gaseous NiO⁻, quartet, anion of: nickel monoxide
functional: r2SCAN-D4//ωB97X-D3(BJ)
remark: the doublet is spin-contaminated, so the true gap may differ much; a ground state's spin is unsure
electronic energy of the doublet relative to the quartet: 0.13 eV

gaseous PdO(OH), name: hydroxooxopalladium
functional: r2SCAN-D4//ωB97X-D3(BJ)
remark: the doublet is spin-contaminated, so the true gap may differ much
electronic energy of the doublet relative to the quartet: 0.18 eV

gaseous IrCp⁻, quartet, anion of: (cyclopentadienyl)iridium
functional: ωB97M-V//ωB97X-D3(BJ)
electronic energy of the doublet relative to the quartet: 0.59 eV

gaseous Co(acac)⁺, quartet, cation of: (acetylacetonato)cobalt
functional: r2SCAN-D4//ωB97X-D3(BJ)
electronic energy of the doublet relative to the quartet: 0.28 eV

gaseous ReI5⁺, quartet, rearranged, cation of: rhenium pentaiodide
functional: r2SCAN-D4//ωB97X-D3(BJ)
remark: the doublet is spin-contaminated, so the true gap may differ much; a ground state's spin is unsure
electronic energy of the doublet relative to the quartet: -0.03 eV

gaseous PtS2⁺, quartet, rearranged, cation of: platinum disulfide
functional: ωB97M-V//ωB97X-D3(BJ)
remark: the doublet is spin-contaminated, so the true gap may differ much; a ground state's spin is unsure
electronic energy of the doublet relative to the quartet: 0.35 eV

gaseous MoF(OH)⁺, quartet, cation of: fluoro(hydroxo)molybdenum
functional: r2SCAN-D4//ωB97X-D3(BJ)
remark: the doublet is spin-contaminated, so the true gap may differ much
electronic energy of the doublet relative to the quartet: 0.51 eV

gaseous MoCl2(PMe3)2⁺, quartet, cation of: dichlorobis(trimethylphosphine)molybdenum
functional: ωB97M-V//ωB97X-D3(BJ)
remark: a ground state's spin is unsure
electronic energy of the doublet relative to the quartet: 0.02 eV

gaseous CoCp(N2)⁺, quartet, cation of: (cyclopentadienyl)(dinitrogen)cobalt
functional: ωB97M-V//ωB97X-D3(BJ)
remark: the doublet is spin-contaminated, so the true gap may differ much
electronic energy of the doublet relative to the quartet: 0.34 eV

gaseous RuFCl⁺, quartet, cation of: chlorofluororuthenium
functional: r2SCAN-D4//ωB97X-D3(BJ)
remark: the doublet is spin-contaminated, so the true gap may differ much
electronic energy of the doublet relative to the quartet: 0.48 eV

gaseous IrCl⁺, quartet, cation of: iridium monochloride
functional: r2SCAN-D4//ωB97X-D3(BJ)
remark: the doublet is spin-contaminated, so the true gap may differ much
electronic energy of the doublet relative to the quartet: 0.42 eV

gaseous RhI3⁻, quartet, anion of: rhodium triiodide
functional: ωB97M-V//ωB97X-D3(BJ)
remark: a ground state's spin is unsure
electronic energy of the doublet relative to the quartet: 0.03 eV